## Sr18NiTi6Si2O36 (Fmmm)
DFT-HSE06 results
calculated band gap Eg: 1.95 eV

## GaAlS3 (Cm)
DFT-HSE06 results
calculated band gap Eg: 3.03 eV

## WAlLiSiN4 (R3m, rhombohedral)
DFT-r2SCAN results
modulus of elasticity in shear: 119 GPa
Young's modulus: 295 GPa

## Al4Mn3Ge2 (Immm, orthorhombic)
DFT-r2SCAN results
V/N: 14.2 A^3/atom

## Li2Sn2S3 (C2/m), (110) surface
r²SCAN+rVV10 results
ionization potential (IP): 4.25 eV

## MgAg2SiTe4 (I-42m, tetragonal), temperature: 600, bands: hse06, carriers: electrons, doping: 19
strained cells' levels (r²SCAN, without spin-orbit coupling) results
electron deformation potential: 4.1 eV

## SrPd3O4 (Pm-3n)
Meep, on r²SCAN results
WGP extinction ratio at 248 nm: 21.5 dB
wire-grid transmittance T at λ = 248 nm: 48 %

## Sc5SbTe5 (C2/m)
the bands' velocities (r²SCAN, with PBEsol's spin-orbit correction) results
Drude plasma frequency calculated with r2SCAN: 3.04 eV